Within r²SCAN+U, Mg30NiVO32 (P4/mmm) is found to have an avg. on-site spring constant k of Mg of 192 N/m, an avg. on-site spring constant k of Ni of 206 N/m, an avg. on-site spring constant k of V of 292 N/m and an avg. on-site spring constant k of O of 201 N/m.
Electron carriers in ZrNbO4F (P2221) was studied in HSE06+SOC, where its thermopower at 900 K for a doping level of 1e+18 cm⁻³ equals -796 uV/K, its thermopower at 900 K for a doping level of 1e+19 cm⁻³ equals -597 uV/K, its thermopower at 900 K for a doping level of 1e+20 cm⁻³ equals -400 uV/K and its thermopower at 900 K for a doping level of 1e+21 cm⁻³ equals -208 uV/K.
silver metaborate (Cc) was studied in r²SCAN (remark: signs depend on the cell's orientation), where its purely electronic Pockels coefficient r13 equals 0.08 pm/V, its purely electronic Pockels coefficient r33 equals 0.63 pm/V, its purely electronic Pockels coefficient r23 equals -0.77 pm/V, its purely electronic Pockels coefficient r42 equals -0.68 pm/V, its purely electronic Pockels coefficient r11 equals 0.58 pm/V and its purely electronic Pockels coefficient r53 equals 0.13 pm/V.
Within HSE06, thorium tritelluride (P21/m) is found to have a high-frequency relative permittivity of 9.09, an index of refraction of 3.02, an optical birefringence of 0.964, a reflectance in the transparent region below the gap of 0.252 and an electronic dipole polarizability of 24.9 Å³ per formula unit.
Within r²SCAN+rVV10, RbBa4Sb3O (I4/mcm) is found to have a centroid of the Rb-projected phonon DOS of 77 1/cm, a centroid of the Ba-projected phonon DOS of 83 1/cm, a centroid of the Sb-projected phonon DOS of 89 1/cm and a centroid of the O-projected phonon DOS of 275 1/cm.
Mg2CdZnO4 (I-42m) was studied in r²SCAN, where its ordinary index of refraction no (E ⊥ c) equals 1.928 and its refractive index nc (E ∥ c) equals 1.902.
Ta2CN (P4/mmm) was studied in r²SCAN (remark: has imaginary modes), where its min. phonon freq. (imag. as negative) equals -78 1/cm and its phonon cut-off frequency ν_max equals 670 1/cm.
Al5P3S3 (Pmm2) was studied in r²SCAN, where its elastic constant C44 equals 34.9 GPa, its elastic constant C55 equals 48.9 GPa and its elastic constant C66 equals 16.6 GPa.
Within r²SCAN+SOC, electron carriers in ordered Mg0.25Zn0.75S (I-42m) is found to have a largest ratio of power factor to scattering time at room temperature of 1.9 ×10¹⁰ W/(m K² s), a largest ratio of power factor to scattering time at 600 K of 5.2 ×10¹⁰ W/(m K² s) and a largest ratio of power factor to scattering time at 900 K of 9.3 ×10¹⁰ W/(m K² s).
Within r²SCAN+rVV10, GaIrS3 (P21/m) is found to have an avg. on-site spring constant k of Ga of 168 N/m, an avg. on-site spring constant k of Ir of 341 N/m and an avg. on-site spring constant k of S of 181 N/m.
Within r²SCAN, TbIr3B2 (P6/mmm) is found to have a superconducting critical temperature Tc at μ* = 0.10 without 4f magnetic moments of 6.8 K and a superconducting critical temperature Tc at μ* = 0.16 without 4f magnetic moments of 4.5 K.
Within r²SCAN, FeTeS (Pmn21) (at 600 K) is found to have a κL along a of 8.5 W/(m·K), a lattice thermal conductivity along [010] of 5.9 W/(m·K) and a c-axis lattice thermal conductivity of 6.6 W/(m·K).